Computed values

Ca$_2$CdAsSb (space group Cmc2$_1$), keeping the Ca$_2$MgAsSb lattice by DFT-r2SCAN (remark: doubtful) -> average ε$_∞$ 9.910, mean long-wavelength refractive index 3.148